Calculated properties

formula & symmetry & case & theory & computed E$_{g}$ [eV] & experimental value \\
\hline
LiPbTiH$_{6}$ & P4$_{2}$/mmc & - & GGA-PBE & 0.00 & - \\
Sc$_{2}$S$_{3}$ & C2/m & +1% uniaxial strain along [010] & r²SCAN & 1.38 & unstrained Sc2S3 (Fddd): band gap 2.8 eV \\
wurtzite-derived ZnSiN$_{2}$ & - & -0.5% biaxial strain in the (001) plane & PBEsol+D3 & 3.72 & - \\
cubic perovskite CsPbBr$_{3}$ & - & - & GLLB-SC & 2.75 & - \\